amorphous HfO<sub>2</sub> surface bearing 6.7 OH groups per nm², reaction [C6H4FN]H* + Hf(NMe2)4 → [C6H4FN]Hf(NMe2)3* + HNMe2 (Hf(NMe2)4 = tetrakis(dimethylamido)hafnium) at a full inhibitor layer of FC6H4NH2 (bound by FC6H4NH2 + OH* → C6H5NF* + H2O; 3.3 per nm²), 1.19 nm² supercell, gas pressure 10 Pa; transition-state theory on optB88-vdW//r2SCAN+rVV10 (remark: not checked against measurements; an unconfirmed saddle; one patch of a glass that a learned potential made; other bonds change too; with estimated vibrations); log10(k/s⁻¹) from the adsorbed state at 250 °C 1.8
bare copper(111), reaction Ru(tmm)(CO)3 → Ru(tmm)(CO)2* + CO* (Ru(tmm)(CO)3 = tricarbonyl(trimethylenemethane)ruthenium) at a full inhibitor layer of thiophene (bound by thiophene → C4H3S* + ½ H2; 4.7 per nm²), less one molecule per cell,, 1.48 nm² supercell, gas pressure 10 Pa; transition-state theory on optB88-vdW//r2SCAN+rVV10 (remark: not checked against measurements; from a constrained structure, not a true saddle; the inhibitors move aside, over an unknown barrier; with estimated vibrations); log10(k/s⁻¹) from the adsorbed state at 250 °C -10.4